crystal; space group; case; theory; remark; surface energy [J/m2]
Cs2Sb2Al2O7; P-3m1; (10-11) surface, 8.7 Å film; hybrid DFT (HSE06); -; 0.71
tetragonal Co2CuAl3(101) surface; P4/mmm; t_film = 13.4 Å; BLYP; doubtful: it includes the strain energy of another functional's geometry; 1.54
orthorhombic BaCu2HfSe4(001) surface; I222; t_film = 12.7 Å; TM; doubtful: it includes the strain energy of another functional's geometry; 0.33
tetragonal CdSn3Se4(110) surface; P4/mmm; t_film = 11.8 Å; DFT (r2SCAN); -; 0.12
monoclinic Sc5Co(100) surface; C2/m; t_film = 20.3 Å; PET-OMat-S (machine-learned potential); -; 0.83
tetragonal WIr(110) surface; P4/mmm; t_film = 11.7 Å; DFT (PBEsol); -; 3.81
BaScAuTe3; P21/m; (001) surface, 9.6 Å film; mBEEF; doubtful: it includes the strain energy of another functional's geometry; 0.21
CsCl-type ScIr(110) surface; -; t_film = 6.8 Å; DFT (r2SCAN); -; 2.00
TiAuAl; I4mm; (110) surface, 10.4 Å film; EAM (force field); -; 1.07
orthorhombic ScHfNi(001) surface; Pnma; t_film = 11.4 Å; r2SCAN+rVV10; -; 2.03
trigonal HfZrCN(11-20) surface; P3m1; t_film = 4.8 Å; BEEF-vdW; doubtful: it includes the strain energy of another functional's geometry; 2.86
tetragonal Zr4N5(100) surface; I4/m; t_film = 3.6 Å; DFT (r2SCAN); -; 1.60